- In2PbZrO6 [R3], in the unit cell of Sc2PbZrO6: r2SCAN0 onset of the high-absorption region (α ≥ 10/μm) 5.240 eV, reflectance at 589 nm 12.35 %, refractive index at a wavelength of 589 nm 2.084, optical extinction coefficient at a wavelength of 589 nm 0.000, refractive index at a wavelength of 193 nm 2.521, optical extinction coefficient at a wavelength of 193 nm 0.563
- C6H2B2Cl2Se4 [P-1], 2 GPa: HSE06+D3 lattice constant a 3.925 angstrom, lattice parameter b 7.059 angstrom, cell length c 10.04 angstrom, volumetric mass density 2.954 g/cm³, mean nearest-neighbor separation 1.521 angstrom